Calculated properties

Within rev-vdW-DF2, Sn5C4Ge (R3m) is found to have a N(E) within ~0.2 eV of EF of 0.211 states/eV per atom. La₂PbHfO₆ (P4/mmm) was studied in MACE-MPA-0 (machine-learned potential), where its cell volume per atom equals 15.6 Å³/atom. RbPb₂PBr₂ (P6̄m2) was studied in PET-MAD-S 1.6 (machine-learned potential), where its lowest ω_opt(Γ) (< 0 if imaginary) equals 31.08 cm⁻¹. wurtzite MgO (P6₃mc) (shear strain of +1.8% between the [11̄00] and [0001] directions) was studied in r2SCAN+D4, where its hole effective mass mh* harmonically averaged over directions equals 1.086 mₑ, its strain-induced change in total energy equals 0.777 meV/atom and its shearing stress equals 1.187 GPa.